Computed values

CCSD(T)//PBE0-D3(BJ) gives the gas-phase reaction TiCl3(NHMe) → TiCl3 + NHMe (remark: not checked against measurements) a bond dissociation enthalpy at 298 K of 328.8 kJ/mol. ωB97M-V//PBE0-D3(BJ) gives the gas-phase reaction Fe(CO)4(OH2) → Fe(CO)3(OH2) + CO (remark: this method missed its lab check; unsure, as CCSD(T) disagrees; a ground state's spin is unsure) a bond dissociation enthalpy at 298 K of 85.8 kJ/mol, a Gibbs energy of reaction at 298 K and 1 bar of 29 kJ/mol, a Gibbs energy of reaction at 500 K and 1 bar of -9 kJ/mol and a Gibbs energy of reaction at 700 K and 1 bar of -46 kJ/mol. PBE0-D3(BJ) predicts that the gas-phase reaction Sr(C5Me5)2 → Sr(C5Me5) + C5Me5 (remark: not checked against measurements) has a bond dissociation enthalpy at 298 K of 312.7 kJ/mol and a reaction entropy at 298 K and 1 bar of 191 J/(mol K). PBE0-D3(BJ) predicts that the gas-phase reaction Ta(SiH3)Cl4 → TaCl4 + SiH3 (remark: not checked against measurements) has a bond dissociation enthalpy at 298 K of 182.7 kJ/mol and a reaction entropy at 298 K and 1 bar of 151 J/(mol K).